Simulation summary

Cu [Fm-3m, #225], pair of Ti atoms, each substituting for Cu,, separated by 3.56 Å, their lattice sites by 3.57 Å, 4 host atoms adjacent to both, 108-site supercell | PBEsol on rescaled r2SCAN geometries (remark: the same calculation in r2SCAN missed its lab check on indium's pairs in Cu and Ag; the interaction reaches far, so further shells and periodic images may matter) | binding energy Eb (positive values indicate an attractive interaction): 0.049 eV